Within DFT-r2SCAN, LuInO3(10-11) (R-3) (slab thickness = 9.2 Å) is found to have an E_vac − E_VBM of 5.27 eV.
Within PET-MAD-S 1.6 (machine-learned potential), Zr5C2N3(100) (C2/m) (slab thickness = 3.6 Å) is found to have a surface energy of 2.12 J m⁻².
Within DFT-PBE, the (100) surface of VNbS4 (Cmmm) (12.3 Å film) (remark: doubtful: it includes the strain energy of another functional's geometry) is found to have a surface energy of 0.40 J m⁻².
I on the Se site (ISe) (next to 3 Mo) in TaMoSe4 (P-6m2) (sublattice concentration 1/16) was studied in PBE+D3(BJ), where its lattice parameter along the a axis equals 3.364 angstrom, its lattice constant c equals 12.62 angstrom, its mean dopant–neighbour distance over the 3 closest atoms equals 2.745 angstrom and its ΔV_atom/V_atom equals 0.537 %.
Within HSE06@PBE, Sn2PtS6 (P-3m1) is found to have a calculated largest energy gap near the Fermi level of 1.380 eV and a calculated HOMO-LUMO gap of 1.380 eV.
Within DFT-r2SCAN, Cu on the Zn site (CuZn) (site 5 of 5) in Mg2Zn5O7 (R3m) (sublattice concentration 1/15) is found to have a lattice parameter along the a axis of 3.222 angstrom, a lattice constant c of 55.16 angstrom, a mean dopant–neighbour distance over the 4 closest atoms of 1.982 angstrom and a ΔV_atom/V_atom of -0.076 %.
Within PW91, Al on the Si site (AlSi) (site 1 of 3) in 6H-SiC (P6_3mc) (sublattice concentration 1/24) (remark: doubtful: it includes the strain energy of another functional's geometry) is found to have a substitution energy E_sub of 1.54 eV.
Within DFT-PBE, FePd2Pt (Fmmm) is found to have a near-Fermi-level density of states (DOS, window half-width ≈ 0.4 eV) of 0.950 states/eV per atom, a spin polarisation near the Fermi level of -25.41 %, a highest spin magnetic moment among all atomic sites of 3.161 Bohr magnetons and an energy of mixing ΔE_mix (reference states: FePd3 and FePt3, both in space group Pmmm) of -26.47 meV atom⁻¹.
Within DFT-PBE, Ge4BiSb3Te10 (Pm) is found to have an average volume per atom of 32.9 Å³/atom.
Within SCAN, beta-SnTe(001) (slab thickness = 9.4 Å) is found to have an E_vac − E_VBM of 4.04 eV.
Within DFT-PBE, the (110) surface of B2 NiAl (Pm-3m) (14.2 Å film) is found to have a surface energy of 1.74 J m⁻².
rutile CoF2 was studied in DFT-PBE, where its calculated HOMO-LUMO gap equals 0.159 eV.
CsRbPtCl6 (F-43m) was studied in DFT-PBEsol, where its K_0 equals 12 GPa.
LiBaBi (P-62m) was studied in revTPSS, where its calculated smallest valence-to-conduction band gap at the same k-point equals 0.507 eV.
Within DFT-PBE, TiNb2CN2(10-10) (P-3m1) (slab thickness = 10.7 Å) is found to have a ⟨d_NN⟩ of 2.060 angstrom, a distance between the top and bottom atomic planes of the slab of 9.370 angstrom and a minimum interatomic distance of 1.907 angstrom.
A neutral Bi monovacancy (VBi) in a sheet of BiSbSe3 (35 atoms/cell) was studied in DFT-r2SCAN (remark: doubtful), where its work function equals 5.77 eV.
Within DFT-r2SCAN, SnGe2Se2Te(11-20) (P3m1) (slab thickness = 8.3 Å) is found to have a calculated energy band gap of 0.96 eV.
α-Li2O(110) (slab thickness = 11.5 Å) was studied in HSE06@PBE, where its calculated energy band gap equals 4.85 eV. Experimentally, bulk Li2O (Fm-3m) has a band gap of 8.0 eV (single crystal).
Within DFT-PBE, Mg5Au(10-10) (R32) (slab thickness = 7.7 Å) is found to have a work function of 3.63 eV.
Within DFT-PBE, LaY5Nb2O14 (C2/m) is found to have a hole conductivity effective mass (directional harmonic mean) of 1.986 m₀.
The (10-10) surface of TiPdGe (P-62m) (15.1 Å film) was studied in vdW-DF-cx, where its near-Fermi-level density of states (DOS, window half-width ≈ 0.2 eV) equals 0.719 states/eV per atom.
Pb substituting for In (site 1 of 2) in In2Ga2AlP5 (Cm) (1 in 6) was studied in DFT-PBEsol, where its substitution energy E_sub equals 1.71 eV.
Within PBE+D3(BJ), a sheet of Pt2STe (R3m) (3 layers) is found to have a ⟨d_NN⟩ of 2.467 angstrom, a vertical distance between the top and bottom atoms of 16.80 angstrom and an average spacing between neighboring layers of 6.436 angstrom.
ZrSiSe(101) (P4/nmm) (slab thickness = 13.2 Å) was studied in WC, where its work function equals 5.04 eV.
Within DFT-PBE, Ag2CO3(001) (P2_1/m) (slab thickness = 4.9 Å) is found to have an E_vac − E_VBM of 5.79 eV.
Within r2SCAN+D3(BJ)-ATM+SOC, Ca2HgSn (I4/mmm) is found to have a frequency of the highest optical mode at Γ in the computed cell of 203.4 cm-1.
Sb2SSeI2 (P21/m) was studied in PBE+D3, where its formation energy from the elements equals -0.49 eV/atom.
Within DFT-r2SCAN, the (11-20) surface of LiGaTe2 (R3m) (15.4 Å film) is found to have an E_vac − E_VBM of 5.37 eV.
Within DFT-PBEsol, a (110) thin film of Nb (about 9 Å thick, with tungsten in place of the outermost niobium) is found to have a calculated energy band gap of 0.00 eV.
ferroelectric NaNO2(100) (slab thickness = 8.9 Å) was studied in HSE06@PBE, where its electron affinity equals 2.50 eV.
Within DFT-HSE06, a neutral Hg monovacancy (VHg) (site 1 of 2) in CdHg2Se3 (P3m1) (24 atoms/cell) (remark: doubtful) is found to have a calculated largest energy gap near the Fermi level of 0.624 eV, a net magnetic moment of the simulation cell (spin only) of 0.500 Bohr magnetons and a highest spin magnetic moment among all atomic sites of 0.143 Bohr magnetons.
Within DFT (LDA), an In substitutional (InAg) (site 1 of 2) in 4H-Ag (P6_3/mmc) (sublattice concentration 1/36) (remark: doubtful) is found to have a near-Fermi-level density of states (DOS, window half-width ≈ 0.4 eV) of 0.235 states/eV per atom.